According to DFT-PBEsol, Y2Ru3Ge5 (Ibam) (r2SCAN structure, axes c < a < b) has a ballistic conductance per unit area across the (001) plane of 0.117 ×10¹⁵ S/m², a ballistic conductance per unit area across the (100) plane of 0.0870 ×10¹⁵ S/m², a ballistic conductance per unit area across the (010) plane of 0.0539 ×10¹⁵ S/m², a ballistic conductance per unit area across the (110) plane of 0.0786 ×10¹⁵ S/m², a ballistic conductance per unit area across the (101) plane of 0.114 ×10¹⁵ S/m² and a ballistic conductance per unit area across the (011) plane of 0.109 ×10¹⁵ S/m².
According to LAK on r²SCAN geometries, an O atom (bonded to 3 In at 2.03 to 2.22 Å) in In2O3 (amorphous) (sample 1, generated by quenching, no defect introduced) (remark: such values missed their lab check; a learned potential made the glass) has a nuclear quadrupole coupling constant C_Q of ¹⁷O of 2.13 MHz.
At the RPBE level, Au6 cluster on Ag(111) (adsorption only, no surface reaction) (remark: the same calculation in r2SCAN+rVV10 missed its lab check; a larger cell may hold a lower, longer shape) shows an energy of the heaped or upright form less the flat-lying form of 0.23 eV.
At the HSE06 on r²SCAN geometries level, a Ga atom (bonded to 6 O; to 5 O without the defect; 3.89 Å from the defect) at an O vacancy holding one H (charge -1; as H on metal; the missing O was bonded to 3 Ga; nearest metals Ga at 1.7 Å, Ga at 1.9 Å, Ga at 2.3 Å, Ga at 3.4 Å and Ga at 3.6 Å) in amorphous Ga2O3 (remark: such values missed their lab check; a learned potential made the glass; metals trap two of the electrons, and in HSE06 such forms are almost never as stable as charge +1) shows a nuclear quadrupole coupling constant C_Q of ⁷¹Ga of 6.4 MHz.
At the DD-PBE0 level, oxygen vacancy (V_O) in low-density amorphous InGaZnO4 (ρ = 5.24 g/cm³) (168-atom model no. 4, EF = E_CBM, chemical potential from ½O2) (remark: a learned potential made the glass; not checked against measurements) shows an E_form,min + E_mig (long-range), charge +2 of 5.26 eV.
At the scalar-relativistic LDA level, the Cu–Tc pair (neutral atoms, isolated) (lowest potential curve found, separated-atom asymptote set to zero) (remark: not checked against measurements) shows an interatomic potential at 1.3 Å of 26.39 eV, an interatomic potential at 1.4 Å of 15.90 eV, an interatomic potential at 1.5 Å of 9.139 eV, an interatomic potential at 1.6 Å of 4.597 eV, an interatomic potential at 1.8 Å of -0.282 eV and an interatomic potential at 2 Å of -2.122 eV.
At the B2GP-PLYP-D3(BJ)//ωB97X-D3(BJ) level, the gas-phase ion-pair formation e⁻ + PhSH → Ph⁺ + SH⁻ + e⁻ (parent molecule: benzenethiol) (remark: not checked against measurements) shows an Eth (thermochemical, 0 K) of 9.69 eV.
According to DFT-PBEsol, the (-5 9 -4)/(-18 7 11) asymmetric tilt grain boundary with a 56.4° misorientation about [111] in fcc Cu (remark: not checked against measurements; a lower structure may exist; sensitive to the k-points; may depend on the cell's size) has a GBE of 0.88 J/m^2.